Simulation summary

| compound | symmetry | functional | computed direct gap E_g,dir [eV] |
|---|---|---|---|
| PbZnSeTe | P3m1 | DFT (LDA) | 0.483 |